DFT results

[r²SCAN] Mg4Pd7Si6 (Im-3m): Pd 4d PDOS per atom integrated over occupied states = 9.3, centroid of the occupied Pd 4d PDOS (EF = 0) = -4.39 eV, Si 3p PDOS per atom integrated over occupied states = 3.1, centroid of the occupied Si 3p PDOS (EF = 0) = -3.93 eV
[r²SCAN+U] Tl2FeSnF6 (Pmmn): Sn 5s PDOS per atom integrated over occupied states = 1.6, DOS-weighted average of E − E_VBM over occupied Sn 5s states = -4.70 eV, Sn 5p PDOS per atom integrated over occupied states = 0.9, DOS-weighted average of E − E_VBM over occupied Sn 5p states = -5.06 eV, F 2p PDOS per atom integrated over occupied states = 5.7, DOS-weighted average of E − E_VBM over occupied F 2p states = -5.14 eV
[r²SCAN] ScPd3Ge2 (C2/m): Sc 3d PDOS per atom integrated over occupied states = 1.7, centroid of the occupied Sc 3d PDOS (EF = 0) = -2.09 eV, Pd 4d PDOS per atom integrated over occupied states = 9.3, centroid of the occupied Pd 4d PDOS (EF = 0) = -3.67 eV, Ge 4s PDOS per atom integrated over occupied states = 1.4, centroid of the occupied Ge 4s PDOS (EF = 0) = -9.25 eV
[r²SCAN+rVV10] C10H12Se4 (P21/c): C 2p PDOS per atom integrated over occupied states = 3.2, H 1s PDOS per atom integrated over occupied states = 0.7, DOS-weighted average of E − E_VBM over occupied H 1s states = -5.91 eV, Se 4p PDOS per atom integrated over occupied states = 4.0, DOS-weighted average of E − E_VBM over occupied Se 4p states = -3.29 eV
[r²SCAN+rVV10] Rb3NaU3Se8 (C2/m): Rb 4p PDOS per atom integrated over occupied states = 6.0, DOS-weighted average of E − E_VBM over occupied Rb 4p states = -11.45 eV, U 6d PDOS per atom integrated over occupied states = 2.3, U 5f PDOS per atom integrated over occupied states = 2.9, DOS-weighted average of E − E_VBM over occupied U 5f states = -0.87 eV, Se 4p PDOS per atom integrated over occupied states = 4.6
[r²SCAN] Y2IrInC (P4/mmm): Y 4d PDOS per atom integrated over occupied states = 2.0, centroid of the occupied Y 4d PDOS (EF = 0) = -2.94 eV, Ir 5d PDOS per atom integrated over occupied states = 7.5, centroid of the occupied Ir 5d PDOS (EF = 0) = -3.42 eV, In 5s PDOS per atom integrated over occupied states = 1.2, centroid of the occupied In 5s PDOS (EF = 0) = -6.13 eV
[r²SCAN] SrMg3Zn2 (P6/mmm): Zn 3d PDOS per atom integrated over occupied states = 10, centroid of the occupied Zn 3d PDOS (EF = 0) = -7.39 eV
[r²SCAN] Cs3Tm(PO4)2 (P-3m1): Cs 5p PDOS per atom integrated over occupied states = 5.9, DOS-weighted average of E − E_VBM over occupied Cs 5p states = -6.68 eV, Tm 5d PDOS per atom integrated over occupied states = 1.3, DOS-weighted average of E − E_VBM over occupied Tm 5d states = -3.65 eV, P 3p PDOS per atom integrated over occupied states = 1.1, DOS-weighted average of E − E_VBM over occupied P 3p states = -4.68 eV